crystal; symmetry; case; method; remark; result
BaMgPt2Si; I-4m2; -; DFT-LDA; -; density of states N(E) averaged over approximately EF ± 0.2 eV 0.534 states/eV per atom
Y2Ni2CSi2; C2/m; at p = 1.5 GPa; r²SCAN; -; density of states N(E) averaged over approximately EF ± 0.2 eV 0.597 states/eV per atom
MgLaZnIn2; I4mm; -; r2SCAN+rVV10; -; density of states N(E) averaged over approximately EF ± 0.2 eV 0.278 states/eV per atom
BaLaPd2; P4/mmm; -; r2SCAN+SOC; -; "density of states N(E) averaged over approximately EF ± 0.2 eV 0.528 states/eV per atom; ⟨vF⟩ 4.867 10⁵ m/s"
Nb4Mn; I4/m; -; HSE; -; density of states N(E) averaged over approximately EF ± 0.2 eV 0.764 states/eV per atom
TaNb3CN; Cm; -; optB88-vdW; -; density of states N(E) averaged over approximately EF ± 0.2 eV 0.639 states/eV per atom
Ir2Si; P-62m; -; revTPSS; -; density of states N(E) averaged over approximately EF ± 0.2 eV 0.868 states/eV per atom
TiSnTaSe6; P3m1; +2% biaxial strain parallel to (10-10), zero out-of-plane strain; vdW-DF-C09; -; density of states N(E) averaged over approximately EF ± 0.2 eV 0.339 states/eV per atom
RhAl3; C2/c; -; optB88-vdW; doubtful: it relaxed to a cell whose proportions differ from the given one's by over 8%; density of states N(E) averaged over approximately EF ± 0.2 eV 0.311 states/eV per atom
TaPtCoAl; P4mm; -; GGA-PBEsol; -; "density of states N(E) averaged over approximately EF ± 0.2 eV 0.559 states/eV per atom; ⟨vF⟩ 3.531 10⁵ m/s; modulus of rigidity (Hill average) 110.4 GPa; isotropic Young's modulus in the Voigt–Reuss–Hill (VRH) scheme 285.7 GPa; C11 371.2 GPa; C12 147.9 GPa"
W2IrNi; Pmm2; -; DFT-LDA; -; "density of states N(E) averaged over approximately EF ± 0.2 eV 0.629 states/eV per atom; ⟨vF⟩ 4.454 10⁵ m/s"
SrAuAs; P-6m2; -; DFT-LDA; -; "density of states N(E) averaged over approximately EF ± 0.2 eV 0.242 states/eV per atom; ⟨vF⟩ 3.750 10⁵ m/s"